{"formula": "2H-MoTe2 (P63/mmc) with Nb on 12.5% of the Mo sites (1.6×10²¹ cm⁻³)", "case": "bulk layered crystal, periodic array of neutral dopants, at the undoped r2SCAN+rVV10 lattice, no spin-orbit coupling", "xc": "TASK on r²SCAN+rVV10 geometries", "remark": "the same calculation in HSE06 missed its lab check", "calculated ΔEg (undoped host, same hole density, jellium background) [eV]": 0.007}
{"formula": "amorphous phase of In-Ga-Zn-O with 2:1:1 cation stoichiometry", "case": "O atom (bonded to 1 In, 1 Ga and 2 Zn; 2.75 Å from the defect) at interstitial H (charge -1; as H on metal; nearest metals Zn at 1.6 Å, Zn at 1.7 Å, In at 2.6 Å, Ga at 2.9 Å and Zn at 3.2 Å)", "xc": "DFT-r2SCAN", "remark": "not checked against measurements; a learned potential made the glass; usually not the lowest form at this charge; includes a lasting rearrangement of the glass; without the cell's charged background, about 0.2 eV higher per unit of positive charge; with the core hole its sign may differ", "initial-state chemical shift of the O 1s binding energy from its mean in the defect-free film [eV]": 0.00, "initial-state O 1s core-level shift (CLS) from the same atom's binding energy in the pristine structure [eV]": -0.30}
{"formula": "gas-phase dissociative ionization e⁻ + MgCp(SMe) → MgCp⁺ + SMe + 2 e⁻", "xc": "PBE0-D3(BJ)//ωB97X-D3(BJ)", "remark": "not checked against measurements", "thermochemical threshold at 0 K [eV]": 9.76}
{"formula": "(2×1)-reconstructed Si0.5Ge0.5(100) surface with each dimer atom terminated by one hydrogen atom", "case": "etch step (*Ge)(*GeH)(*Si)Si(OH) + H2O(g) + H2O(g) → (*GeH)(*Si)Si(OH)2 + *GeH + H2O(g) (H2O breaking the Si-Ge back bond, with a second H2O as the proton's relay), reactant geometry at Si: r(Si–O) = 1.66, r(Si–Si) = 2.36, r(Si–Ge) = 2.40 and 2.47 Å, scissile bond 2.40 Å, A_cell = 1.22 nm²", "xc": "r²SCAN+rVV10", "remark": "one random arrangement of the alloy", "Si-O distance at the transition state (a bond that the reaction forms) [Å]": 1.70, "O-H distance at the transition state (a bond that the reaction forms) [Å]": 1.02, "Ge-H distance at the transition state (a bond that the reaction forms) [Å]": 1.81, "O-H distance at the transition state (a bond that the reaction breaks, shorter of two) [Å]": 1.22, "O-H distance at the transition state (a bond that the reaction breaks, longer of two) [Å]": 1.51, "scissile Si–Ge bond length in the transition structure [Å]": 3.46}
{"formula": "bare Cu(111)", "case": "(dimethylamino)dimethyl(3,3,3-trifluoropropyl)silane adsorbed, 0.88 nm² cell", "xc": "transition-state theory on optB88-vdW//r²SCAN+rVV10", "remark": "not checked against measurements; crowded by its periodic images", "kB T² d ln k_des/dT for molecular desorption at 250 °C [eV]": 0.95, "base-10 logarithm of the rate constant for desorption of the intact molecule in s⁻¹ at 150 °C": 7.9, "base-10 logarithm of the rate constant for desorption of the intact molecule in s⁻¹ at 250 °C": 10.1, "base-10 logarithm of the rate constant for desorption of the intact molecule in s⁻¹ at 350 °C": 11.6, "base-10 logarithm of the rate constant for desorption of the intact molecule in s⁻¹ at 450 °C": 12.6}
{"formula": "H at an interstitial site in amorphous In-Ga oxide (In:Ga = 1:1 at. ratio)", "case": "model 6 (180 atoms/cell)", "xc": "DD-PBE0 + transition-state theory with r²SCAN prefactors", "remark": "a learned potential made the glass; the activation energy is too high, to judge by measurements", "diffusion activation energy of the defect (charge state +1, 100–400 °C) [eV]": 1.45, "lg(D0 / cm² s⁻¹), charge state +1, Arrhenius fit over 100–400 °C": -1.1}
{"formula": "clean NiAl(110) surface", "case": "surface Al atom (bonded to 6 Ni and 4 Al, and to In of the adsorbate; 0.1 Å below the adsorbate-free surface's top heavy atom; one of 2 alike) beside reacted InMe3 (split into C2H6In (on Al and Ni) and CH3 (on Al and Ni)), adsorption density 1.08 nm⁻²", "xc": "r²SCAN ΔSCF on r²SCAN+rVV10 geometries", "remark": "its lab check passed, but had no case like this; its calibration, in a metal, may not carry over; other products may be lower", "Al 2p3/2 core-electron binding energy (CEBE) from EF on a scale anchored to one measured line [eV]": 72.40}
{"formula": "rearranged form of amorphous Si3N4 with F and NH, after replacing 2.6 N per nm² by 3 F each", "case": "1.16 nm² surface cell", "xc": "HSE06//r²SCAN+rVV10", "remark": "a rebuilt layer, which a real surface needn't reach; one patch of a glass that a learned potential made", "modification-induced vacuum level shift, measured against the potential deep inside the slab [eV]": 0.45}
{"formula": "amorphous InGaZnO4 of low density (4.75 g/cm³)", "case": "O atom (bonded to 3 Ga; 3.54 Å from the defect) at interstitial H (charge -1; as a hydroxyl; nearest metals Ga at 2.4 Å, Zn at 2.7 Å, In at 2.7 Å, In at 2.9 Å and Ga at 2.9 Å)", "xc": "DFT-r2SCAN", "remark": "not checked against measurements; a learned potential made the glass; it may ionize in a larger cell; metals trap two of the electrons, and in HSE06 such forms are almost never as stable as charge +1; without the cell's charged background, about 0.2 eV higher per unit of positive charge; with the core hole its sign may differ", "initial-state chemical shift of the O 1s binding energy from its mean in the defect-free film [eV]": 0.61, "initial-state O 1s core-level shift (CLS) from the same atom's binding energy in the pristine structure [eV]": -0.14}
{"formula": "InF3(01-12) slab", "case": "reaction In* + 3 F* + 3 Sn(acac)2(g) → In vacancy + In(acac)3(g) + 3 SnF(acac)(g) at a top In atom (originally bonded to 6 F), 1.17 nm² surface cell", "xc": "RPBE//r²SCAN+rVV10", "remark": "r2SCAN+rVV10 missed its lab check on which materials etch", "net reaction energy per atom removed [eV]": 0.99}
{"formula": "Zr(NEtMe)4 adsorbed on a free sheet of graphene", "case": "molecularly adsorbed at 0.77 per nm²", "xc": "r²SCAN+rVV10", "remark": "not checked against measurements", "adsorption energy (negative if bound) [eV]": -0.78}
{"formula": "hydroxylated monoclinic HfO2(-111) slab carrying 2.3 bridging and 2.3 terminal OH groups per square nanometer", "case": "band of the bend of OH bonded to two Hf (the lower in wavenumber of 2 such; one mode per cell) at the reacting site before the step Mo(CO)6 → Mo(CO)5* + CO, cell area 1.3 nm²", "xc": "rev-vdW-DF2", "remark": "such values missed their lab check in r2SCAN+rVV10", "harmonic vibrational frequency [1/cm]": 946}
{"formula": "gas-phase dissociation InMe2(NHtBu)⁺ → InMe(NHtBu)⁺ + CH3", "xc": "ωB97M-V//ωB97X-D3(BJ)", "remark": "not checked against measurements", "ΔE of dissociation at 0 K [eV]": 1.37}
{"formula": "C2H2 adsorbed on Si-terminated PtSi(011) (axes b < a < c)", "xc": "RPBE//rev-vdW-DF2", "remark": "the same calculation in rev-vdW-DF2 missed its lab check", "adsorption energy E_ads (negative = bound) [eV]": -1.87, "formation energy ΔEf with respect to gaseous CH4 and H2 [eV]": 2.67}
{"formula": "BaTiO3", "sg": "P4mm", "case": "tetragonal perovskite structure, in shear on (001) along [010], other stresses relaxed", "xc": "DFT-PBEsol", "remark": "not checked against measurements; in r2SCAN the structure is unstable, or nearly so, even before it's strained; earlier instabilities weren't tested", "shear strain (engineering) at peak stress [%]": 14}
{"formula": "cubic In2O3", "case": "point defect Zn_i", "xc": "DFT-HSE06", "d_min(Zn–O), q = +2 [Å]": 2.10}
{"formula": "PF3 adsorbed on the Co/Si-terminated CoSi(100) surface", "xc": "optB88-vdW//rev-vdW-DF2", "remark": "the same calculation in rev-vdW-DF2 missed its lab check on binding energies", "harmonic free energy of adsorption at 10 Pa and 200 °C [eV]": -0.57, "harmonic free energy of adsorption at 10 Pa and 300 °C [eV]": -0.32, "harmonic free energy of adsorption at 10 Pa and 400 °C [eV]": -0.07}
{"formula": "amorphous In-Ga-Zn oxide (In:Ga:Zn = 2:3:1)", "case": "O atom (bonded to 2 In and 1 Ga at 1.87 to 2.14 Å), defect-free, quenched sample 2", "xc": "r²SCAN with semicore states", "remark": "such values missed their lab check; a learned potential made the glass", "C_Q(¹⁷O) [MHz]": -4.16}
{"formula": "amorphous phase of In-Ga-Zn-O with 1:3:2 cation stoichiometry", "case": "O atom (bonded to 4 Zn; 2.37 Å from the defect) at an O vacancy holding one H (charge -1; as H on metal; the missing O was bonded to 1 In, 1 Ga and 2 Zn; nearest metals Zn at 1.4 Å, Ga at 1.6 Å, Zn at 2.3 Å, In at 2.4 Å and Ga at 3.4 Å)", "xc": "LAK on r²SCAN geometries", "remark": "such values missed their lab check; a learned potential made the glass; it may ionize in a larger cell; metals trap two of the electrons, and in HSE06 such forms are almost never as stable as charge +1; the sign means little, as η is near 1", "C_Q(¹⁷O) [MHz]": -2.77}
{"formula": "B/P co-doped amorphous silica (3 B and 2 P per 14 Si, Si28B6P4O75 supercell)", "case": "reaction P=O + NH3 → P(NH2)-OH of one molecule with one P=O bond, at a representative 1.45 Å P=O bond, attack at the P of the PO₄ unit with bonds of 1.45, 1.57, 1.57 and 1.60 Å, double-bond O linked to 1 P", "xc": "rev-vdW-DF2 on r²SCAN+rVV10 geometries", "remark": "barely checked against measurements; the glass is a bond-switching model; other bonds change too; probably about 0.2 eV too low, to judge by coupled cluster on molecules; includes the molecule's move from another atom, where it may react more easily", "barrier height from the molecule's lowest-energy configuration adjacent to the bond [eV]": 1.10}
{"formula": "HfN/Al0.67Sc0.33N/HfN stack in short circuit ((0001)-oriented wurtzite film, N-terminated (111) electrodes)", "case": "single-domain film 8 cation planes thick, atomically sharp contacts, less abundant cation ordered in zigzag chains, rock-salt HfN strained to match the film, interface at the tail of the polarization vector", "xc": "r²SCAN+rVV10", "remark": "not checked against measurements; an electrode reconstructed", "distance between the film's outermost cation plane and the first electrode plane [Å]": 3.28, "first-layer buckling of the electrode [Å]": 0.33, "Bader charge summed over the near half of the electrode, per interface area [e/nm²]": 3.28, "average Bader charge of the film's outermost N atoms [e]": -2.10, "Δz_max of the film's N beyond its outermost cations [Å]": 0.68}
{"formula": "C5H5 overlayer on Si-terminated NbSi2(10-12)", "case": "surface cell area 1.53 nm²", "xc": "optB88-vdW//rev-vdW-DF2", "remark": "not checked against measurements; the surface itself rearranges", "adlayer formation energy per adsorbate at 5.2/nm², with gaseous CH4 and H2 as reference states [eV]": 5.79, "adlayer formation energy per adsorbate at 5.9/nm², with gaseous CH4 and H2 as reference states [eV]": 6.02}
{"formula": "rutile TiO2", "case": "(110) film clamped to the lattice of MoO2, space group Imma, the ideal rutile cell's axes a ≤ b, single domain at 0 K and fixed strain", "xc": "r²SCAN+rVV10 with its own Born charges and ε∞", "remark": "this method missed its lab check; undoped rutile TiO2 comes out much too soft", "static k-value in the a direction": 50.9, "b-axis static dielectric constant": 50.9, "zero-frequency relative permittivity for E ∥ c": 83.0}
{"formula": "gaseous SiMe2(OSiMe3)", "case": "name: dimethyl(trimethylsiloxo)silicon", "xc": "binary-encounter-Bethe (BEB) theory on Hartree-Fock orbitals with an ωB97M-V threshold", "remark": "not checked against measurements", "maximum total electron-impact ionization cross section [Å²]": 21.8, "electron energy at the peak of the ionisation cross section [eV]": 73}